First-principles data

TaMoSi, slab model of the (010) surface, thickness ≈ 12 Å, indexed as {100} in the underlying tetragonal cell, Nb substituted for the outermost Ta
functional: PBEsol
electron work function: 3.89 eV

TiTaRuCo (space group #47)
functional: r²SCAN
DOS near E_F (about ±0.4 eV): 0.487 states/eV per atom
spin polarisation near the Fermi level: 46.62 %
maximum spin magnetic moment on a single atom: 1.627 μB